## free-standing Hf$_{0.5}$Zr$_{0.5}$O$_2$ slab (parent phase: monoclinic P21/c, orientation: (111), cation layers: 5), alternating Hf/Zr layers, 1 substitution(s) of 2 F for one O per 49 Å² cell on each side
r2SCAN+rVV10 results
remark: not checked against measurements
mean bond length in cation layer 1 (counted from the face with the higher vacuum level): 2.106 Å
mean bond length in cation layer 2 (counted from the face with the higher vacuum level): 2.134 Å
mean bond length in cation layer 3 (counted from the face with the higher vacuum level): 2.133 Å
mean bond length in cation layer 4 (counted from the face with the higher vacuum level): 2.134 Å
mean bond length in cation layer 5 (counted from the face with the higher vacuum level): 2.108 Å

## self-supporting (101)-cut sheet of tetragonal anatase (I41/amd) TiO$_2$ made up of 2 layers of cations, clean slab
r2SCAN+rVV10 results
remark: not checked against measurements
mean bond length in cation layer 1 (counted from the surface, mean of both faces): 1.914 Å

## a free-standing (110) film of 8 cation layers cut from monoclinic (P21/c) HfO2, in-plane lattice relaxed, with areas as cut, bare
r2SCAN+rVV10 results
remark: not checked against measurements
mean bond length in cation layer 1 (counted from the surface, mean of both faces): 2.066 Å
mean bond length in cation layer 2 (counted from the surface, mean of both faces): 2.122 Å
mean bond length in cation layer 3 (counted from the surface, mean of both faces): 2.114 Å
mean bond length in cation layer 4 (counted from the surface, mean of both faces): 2.120 Å

## a free-standing (-111) film of 6 cation layers cut from monoclinic (P21/c) ZrO2, 2×1 cell, bare
r2SCAN+rVV10 results
remark: not checked against measurements
mean bond length in cation layer 1 (counted from the surface, mean of both faces): 2.123 Å
mean bond length in cation layer 2 (counted from the surface, mean of both faces): 2.143 Å
mean bond length in cation layer 3 (counted from the surface, mean of both faces): 2.143 Å

## free-standing wz-ZnO(11$\bar{2}$0) (bulk space group P6_3mc, thickness of 10 cation layers), clean slab
r2SCAN+rVV10 results
remark: not checked against measurements
mean bond length in cation layer 1 (counted from the surface, mean of both faces): 1.890 Å
mean bond length in cation layer 2 (counted from the surface, mean of both faces): 1.966 Å
mean bond length in cation layer 3 (counted from the surface, mean of both faces): 1.972 Å
mean bond length in cation layer 4 (counted from the surface, mean of both faces): 1.970 Å
mean bond length in cation layer 5 (counted from the surface, mean of both faces): 1.969 Å